monoclinic AgO (space group C2/m, no. 12) was studied in r2SCAN+rVV10, for the best-conducting or the mean polarisation, where its lowest plasmon excitation energy (polarization-averaged or polarized along the best-conducting direction) equals 3.81 eV.
Within r2SCAN meta-GGA, orthorhombic RhY (space group Pnma, no. 62) is found to have a density ρ of 7.60 g/cm³, an E_coh of 5.57 eV/atom and a DOS at E_F of 0.306 per eV per atom.